DFT results

SnSiGe₂O₈ (space group C2/m), C2/m atomic arrangement with 33% mixed pairs by MS2 (remark: doubtful: it includes the strain energy of another functional's geometry) -> energy relative to the P-1 order 25.16 meV/atom